Compound; Symmetry; System; Functional; Remark; Formation energy E_f [eV]
tetragonal Ru3CoNi2Al6; No. 139; point defect Co_Ru^{0} (site 2 of 2), 24-atom host supercell, chemical potentials taken from the elemental phases; MACE-MPA-0 (machine-learned potential); -; 0.31
orthorhombic SrSb2Se4; No. 43; point defect Sb_Sr^{0}, 28-atom host supercell, chemical potentials taken from the elemental phases; SevenNet-l3i5 (machine-learned potential); doubtful; 3.95
tetragonal CaIn6Sn; No. 123; point defect V_In^{0} (site 1 of 2), 32-atom host supercell, chemical potentials taken from the elemental phases; PET-OMat-S (machine-learned potential); -; 0.48
Ta3Mo; P-1; neutral Ta vacancy (site 3 of 3), 32-atom cell, Ta-rich; hybrid DFT (HSE06); doubtful: it includes the strain energy of another functional's geometry; 3.45
tetragonal ScAg2GaS4; No. 82; point defect Ag_i^{0}, 32-atom host supercell, chemical potentials taken from the elemental phases; optPBE-vdW; doubtful: it includes the strain energy of another functional's geometry; 2.25
triclinic MgGaAlSe3Te; No. 1; point defect Ga_Te^{0}, 35-atom host supercell, chemical potentials taken from the elemental phases; DFT (r2SCAN); -; 2.65
orthorhombic Mo5RuPtAl; No. 25; point defect H_i^{0}, 32-atom host supercell, chemical potentials taken from the elemental phases; hybrid DFT (HSE06); doubtful: it includes the strain energy of another functional's geometry; 0.48
monoclinic Ni7Al3; No. 12; point defect Al_Ni^{0} (site 2 of 4), 30-atom host supercell, Ni-rich regime; DFT (PBEsol); -; 1.68
trigonal Y2SSeH2; No. 164; point defect S_Se^{0}, 54-atom host supercell, chemical potentials taken from the elemental phases; PET-OMat-S+D3(BJ) (machine-learned potential); -; -0.48
hexagonal Sc6NiGa2; No. 189; point defect V_Ga^{0}, 27-atom host supercell, chemical potentials taken from the elemental phases; hybrid DFT (HSE06); doubtful: it includes the strain energy of another functional's geometry; 2.50
hexagonal CdTe; -; point defect Cu_i^{0}, 36-atom host supercell, Te-rich regime; PET-MAD-S 1.6 (machine-learned potential); -; 1.16
monoclinic Mg3Cu8In; No. 8; point defect Cu_Mg^{0} (next to 12 Cu, 1 In and 3 Mg), 36-atom host supercell, chemical potentials taken from the elemental phases; hybrid DFT (HSE06); doubtful: it includes the strain energy of another functional's geometry; 0.67
trigonal Ti6GeSi2; No. 157; point defect V_Ge^{0}, 54-atom host supercell, chemical potentials taken from the elemental phases; r2SCAN+SOC; -; 2.78
Sr2MgPd4Si3; P-4m2; neutral Si interstitial, 40-atom cell, from the pure elements; hybrid DFT (HSE06); doubtful: it includes the strain energy of another functional's geometry; 1.10
triclinic InGa3Al2As6; No. 1; point defect Li_i^{0}, 36-atom host supercell, chemical potentials taken from the elemental phases; DFT-LDA; doubtful: it includes the strain energy of another functional's geometry; 0.01
Fe15Co; Pm-3m; neutral Fe vacancy (site 4 of 4), 32-atom cell, Fe-rich; DFT (r2SCAN); -; 2.12
orthorhombic AsOF; No. 33; point defect V_F^{0}, 24-atom host supercell, chemical potentials taken from the elemental phases; r2SCAN+D3(BJ); -; 4.29
rhombohedral SrLa2Rh9; No. 166; point defect V_Rh^{0} (site 1 of 3), 36-atom host supercell, chemical potentials taken from the elemental phases; hybrid DFT (HSE06); doubtful: it includes the strain energy of another functional's geometry; 1.83
monoclinic Sn5Ge4Si3; No. 8; point defect V_Si^{0} (next to 3 Ge and 1 Si), 36-atom host supercell, chemical potentials taken from the elemental phases; r2SCAN+SOC; doubtful: it includes the strain energy of another functional's geometry; 0.27
orthorhombic Fe6PdNi5; No. 65; point defect V_Fe^{0} (next to 4 Fe, 6 Ni and 2 Pd), 36-atom host supercell, chemical potentials taken from the elemental phases; MACE-MPA-0 (machine-learned potential); -; 1.41
hexagonal SrPd6Sb4; No. 187; point defect V_Pd^{0} (11-fold site), 33-atom host supercell, chemical potentials taken from the elemental phases; DFT (PBEsol); -; 1.05
hexagonal LaCu4Ga6; No. 187; point defect V_Cu^{0} (9-fold site), 33-atom host supercell, chemical potentials taken from the elemental phases; hybrid DFT (HSE06); doubtful: it includes the strain energy of another functional's geometry; 0.28
tetragonal IrPt2Al3; No. 139; point defect Ir_Pt^{0} (next to 8 Al and 4 Ir), 24-atom host supercell, chemical potentials taken from the elemental phases; DFT (PBEsol); -; 0.11
triclinic VHf4TaC6; No. 1; point defect v_Hf^{0} (site 4 of 4), 36-atom host supercell, chemical potentials taken from the elemental phases; vdW-DF; doubtful: it includes the strain energy of another functional's geometry; 6.79
triclinic ordered W0.75Mo0.25Se1.25Te0.75; No. 1; point defect Se_Te^{0} (next to 3 W), 24-atom host supercell, chemical potentials taken from the elemental phases; MACE-MPA-0 (machine-learned potential); doubtful: it includes the strain energy of another functional's geometry; -0.76
trigonal CsLiZrF6; No. 149; point defect O_i^{0}, 27-atom host supercell, chemical potentials taken from the elemental phases; DFT (PBEsol); -; 2.36
tetragonal Sr4Bi2Sb; No. 122; point defect V_Bi^{0}, 28-atom host supercell, chemical potentials taken from the elemental phases; DFT (r2SCAN); -; 0.56
monoclinic Sr2H3B5O11; No. 5; point defect V_B^{0} (site 3 of 3), 42-atom host supercell, chemical potentials taken from the elemental phases; DFT (PBEsol); -; 8.93
monoclinic ordered HfSe1.4Te0.6; No. 8; point defect V_Te^{0} (site 1 of 3), 30-atom host supercell, chemical potentials taken from the elemental phases; r2SCAN+rVV10; -; 3.33
monoclinic K2PbZrTe4; No. 10; point defect Pb_Te^{0} (next to 3 K, 1 Pb and 2 Zr), 32-atom host supercell, chemical potentials taken from the elemental phases; OFR2; doubtful: it includes the strain energy of another functional's geometry; 2.71
trigonal Ti3W3Al2C4; No. 156; point defect V_C^{0} (site 4 of 4), 48-atom host supercell, chemical potentials taken from the elemental phases; DFT (PBEsol); -; 2.15
monoclinic ordered GaP0.125As0.5Sb0.375; No. 8; point defect V_As^{0} (site 4 of 4), 32-atom host supercell, chemical potentials taken from the elemental phases; DFT-LDA; doubtful: it includes the strain energy of another functional's geometry; 2.98